[r2SCAN meta-GGA] Ni₄TiZr₂P₄ [Pm]: mean Bader atomic volume of zirconium = 12.6 Å^3, mean Bader atomic volume of titanium = 9.7 Å^3, mean Bader atomic volume of nickel = 12.0 Å^3, mean Bader atomic volume of phosphorus = 18.2 Å^3
[r2SCAN meta-GGA] ZnIrCoZr [F-43m]: mean Bader atomic volume of zirconium = 12.2 Å^3, mean Bader atomic volume of cobalt = 13.7 Å^3, mean Bader atomic volume of iridium = 21.9 Å^3, mean Bader atomic volume of zinc = 12.0 Å^3